| Compound | System | Functional | Remark | Result |
|---|---|---|---|---|
| substitutional Ag at the Nb site 4.1 Å below the Si-terminated NbSi2(10-12) surface | - | rev-vdW-DF2 | this method missed its lab check on pure metals | substitution energy (Ag taken from solid Ag, Nb returned to solid Nb) 3.50 eV |
| Sb substituting for one Ru atom 0.8 Å beneath the stepped Ru(10-15) surface | - | BEEF-vdW on rescaled rev-vdW-DF2 geometries | the same calculation in rev-vdW-DF2 missed its lab check on pure metals | substitution energy (Sb taken from gaseous SbH3 minus 3/2 H2, Ru returned to solid Ru) -2.72 eV; segregation energy (from the like site 3.9 Å deep, negative if this site is favored) -2.11 eV |
| Mg in place of one Si atom 0.3 Å below the Ni/Si-terminated NiSi(111) surface | axes b < a < c | BEEF-vdW on rescaled rev-vdW-DF2 geometries | the same calculation in rev-vdW-DF2 missed its lab check on pure metals | substitution energy (Mg taken from solid Mg, Si returned to solid Si) -0.16 eV; segregation energy (from the like site 4.9 Å deep, negative if this site is favored) -0.72 eV |
| single B-for-Ru substitution 2.1 Å under the mixed Al–Ru termination of RuAl(110) | B moves off-site on relaxation | RPBE on rescaled rev-vdW-DF2 geometries | the same calculation in rev-vdW-DF2 missed its lab check on pure metals | substitution energy (B taken from gaseous BH3 minus 3/2 H2, Ru returned to solid Ru) 0.25 eV; segregation energy (from the like site 4.2 Å deep, negative if this site is favored) -1.09 eV |
| S_Rh substitutional defect 0.8 Å beneath the Si-terminated MnP-type RhSi(011) surface | lattice parameters b < a < c, S moves off the lattice site on relaxation | BEEF-vdW on rescaled rev-vdW-DF2 geometries | the same calculation in rev-vdW-DF2 missed its lab check on pure metals | substitution energy (S taken from gaseous H2S minus H2, Rh returned to solid Rh) 1.48 eV; segregation energy (from the like site 3.3 Å deep, negative if this site is favored) -1.42 eV |
| Cu substituting for one Ti atom at a depth of 4.2 Å in Al-terminated γ-TiAl(110) | orientation given in four-atom-cell notation | r2SCAN+rVV10 on rescaled rev-vdW-DF2 geometries | the same calculation in rev-vdW-DF2 missed its lab check on pure metals; the slab may have a lower magnetic state | substitution energy (Cu taken from solid Cu, Ti returned to solid Ti) 0.65 eV |
| As in place of one Al atom in the top plane of the Al-terminated Al3Ti(110) surface | - | RPBE on rescaled rev-vdW-DF2 geometries | the same calculation in rev-vdW-DF2 missed its lab check on pure metals | substitution energy (As taken from gaseous AsH3 minus 3/2 H2, Al returned to solid Al) -1.27 eV; segregation energy (from the like site 5.4 Å deep, negative if this site is favored) -0.81 eV |
| Si-terminated C54 TiSi2(111) slab with S substituted at one Si site 0.6 Å below the surface | crystal axes a, b, c in order of increasing length | BEEF-vdW on rescaled rev-vdW-DF2 geometries | the same calculation in rev-vdW-DF2 missed its lab check on pure metals; the clean surface is partly reconstructed | substitution energy (S taken from gaseous H2S minus H2, Si returned to solid Si) -1.09 eV; segregation energy (from the like site 4.4 Å deep, negative if this site is favored) -1.35 eV |
| Ni in place of one Si atom 3.2 Å below the Si-terminated Mo3Si(110) surface | - | BEEF-vdW on rescaled rev-vdW-DF2 geometries | the same calculation in rev-vdW-DF2 missed its lab check on pure metals | substitution energy (Ni taken from ferromagnetic solid Ni, Si returned to solid Si) 1.12 eV |
| substitutional S at a top-layer Si site of the Si-terminated tetragonal WSi2(112) surface | S moves off-site on relaxation | r2SCAN+rVV10 on rescaled rev-vdW-DF2 geometries | the same calculation in rev-vdW-DF2 missed its lab check on pure metals | substitution energy (S taken from gaseous H2S minus H2, Si returned to solid Si) -0.61 eV; segregation energy (from the like site 4.4 Å deep, negative if this site is favored) -1.82 eV |
| C in place of one Si atom 1.5 Å below the Si-terminated IrSi(011) surface | axes b < a < c | RPBE on rescaled rev-vdW-DF2 geometries | the same calculation in rev-vdW-DF2 missed its lab check on pure metals | substitution energy (C taken from gaseous CH4 minus 2 H2, Si returned to solid Si) 4.96 eV; segregation energy (from the like site 4.5 Å deep, negative if this site is favored) -0.39 eV |
| Ru in place of one Co atom in the top plane of the ferromagnetic Co(0001) surface | - | RPBE on rescaled rev-vdW-DF2 geometries | the same calculation in rev-vdW-DF2 missed its lab check on pure metals | substitution energy (Ru taken from solid Ru, Co returned to ferromagnetic solid Co) 0.57 eV; segregation energy (from the like site 4.0 Å deep, negative if this site is favored) -0.11 eV |
| stepped Rh(211) with one top-plane Rh atom replaced by Ru | - | r2SCAN+rVV10 on rescaled rev-vdW-DF2 geometries | the same calculation in rev-vdW-DF2 missed its lab check on pure metals; the slab may have a lower magnetic state | substitution energy (Ru taken from solid Ru, Rh returned to solid Rh) 0.54 eV; segregation energy (from the like site 4.5 Å deep, negative if this site is favored) 0.48 eV |
| Mo/Si-terminated tetragonal MoSi2(110) with one Mo atom at 0.1 Å depth replaced by W | - | RPBE on rescaled rev-vdW-DF2 geometries | the same calculation in rev-vdW-DF2 missed its lab check on pure metals | substitution energy (W taken from solid W, Mo returned to solid Mo) 0.64 eV; segregation energy (from the like site 4.6 Å deep, negative if this site is favored) 0.19 eV |
| substitutional Rh on the W site in amorphous W2N | site average | PBEsol on r2SCAN geometries | not checked against measurements; a learned potential made the glass | substitution energy (against bulk Rh and bulk W) -0.34 eV |
| Pt substituting for one Ir atom 4.6 Å beneath the stepped Ir(211) surface | - | RPBE on rescaled rev-vdW-DF2 geometries | the same calculation in rev-vdW-DF2 missed its lab check on pure metals | substitution energy (Pt taken from solid Pt, Ir returned to solid Ir) 0.27 eV |
| N_Mo in Mo(100) (site depth 3.0 Å) | N moves off-site on relaxation | r2SCAN+rVV10 on rescaled rev-vdW-DF2 geometries | the same calculation in rev-vdW-DF2 missed its lab check on pure metals | substitution energy (N taken from gaseous NH3 minus 3/2 H2, Mo returned to solid Mo) 2.40 eV; segregation energy (from the like site 4.6 Å deep, negative if this site is favored) -0.32 eV |
| Ni substituting for one Si atom at a depth of 1.5 Å in Si-terminated CoSi2(111) | - | RPBE on rescaled rev-vdW-DF2 geometries | the same calculation in rev-vdW-DF2 missed its lab check on pure metals; the thin clean slab is slightly more stable with its upper planes slid | substitution energy (Ni taken from ferromagnetic solid Ni, Si returned to solid Si) 0.77 eV; segregation energy (from the like site 6.1 Å deep, negative if this site is favored) 0.14 eV |
| Pt in place of one Cu atom 3.7 Å below the Cu(110) surface | - | RPBE on rescaled rev-vdW-DF2 geometries | the same calculation in rev-vdW-DF2 missed its lab check on pure metals | substitution energy (Pt taken from solid Pt, Cu returned to solid Cu) -0.63 eV |
| Mo substituting for one Si atom at a depth of 0.4 Å in Si-terminated ZrSi2(021) | axes c < a < b, Mo relaxes off the site | r2SCAN+rVV10 on rescaled rev-vdW-DF2 geometries | the same calculation in rev-vdW-DF2 missed its lab check on pure metals; a host atom moved far off its site | substitution energy (Mo taken from solid Mo, Si returned to solid Si) 1.55 eV; segregation energy (from the like site 5.3 Å deep, negative if this site is favored) -1.18 eV |
| Hf in place of one Si atom in the top plane of the Si-terminated TaSi2(10-12) surface | - | rev-vdW-DF2 | this method missed its lab check on pure metals | substitution energy (Hf taken from solid Hf, Si returned to solid Si) 1.17 eV; segregation energy (from the like site 4.2 Å deep, negative if this site is favored) -0.35 eV |
| Si-substituted θ-CuAl2(001) (Al-terminated, one Al → Si, site depth 4.7 Å) | - | BEEF-vdW on rescaled rev-vdW-DF2 geometries | the same calculation in rev-vdW-DF2 missed its lab check on pure metals | substitution energy (Si taken from solid Si, Al returned to solid Al) 0.56 eV |
| substitutional Ag at the Al site 4.4 Å below the Al/Ir-terminated IrAl(110) surface | - | r2SCAN+rVV10 on rescaled rev-vdW-DF2 geometries | the same calculation in rev-vdW-DF2 missed its lab check on pure metals | substitution energy (Ag taken from solid Ag, Al returned to solid Al) 3.70 eV |
| substitutional Br at the Al site 4.2 Å below the Al/Ni-terminated NiAl(110) surface | - | RPBE on rescaled rev-vdW-DF2 geometries | the same calculation in rev-vdW-DF2 missed its lab check on pure metals | substitution energy (Br taken from gaseous HBr minus ½ H2, Al returned to solid Al) 4.77 eV |